Simulation summary

Within r2SCAN, rhombohedral RbO3Br in R3m is found to have a volume of 18.0 Å³ per atom. A neutral Mo vacancy defect in cubic ordered Hf0.5Zr0.5Mo2 in F-43m (pure-element reservoirs, 24-atom supercell) was studied in LAK (remark: doubtful: it includes the strain energy of another functional's geometry), where its formation energy equals 2.92 eV. triclinic ordered Si0.5Ge1.5N2O in P1 was studied in LDA, where its mean electron effective mass equals 0.44 electron masses. monoclinic InAlO3 in Cm was studied in r2SCAN+D3(BJ) (remark: doubtful: it includes the strain energy of another functional's geometry), where its formation energy equals -2.50 eV per atom.